We ran rev-vdW-DF2 on orthorhombic Ge2SnSe2Te [Imm2, #44] (+4.5% shear deformation between [001] and [100]) and found that its strain energy per atom is 6.045 meV/atom and its shear stress is 1.664 GPa.

We ran MACE-MPA-0 (machine-learned potential) on hexagonal MoRu [P-6m2, #187] (-3.6% biaxial strain in (0001), no Poisson relaxation) and found that its strain energy per atom is 87.51 meV/atom and its ⟨σ_∥⟩ (tension positive) is -30.27 GPa.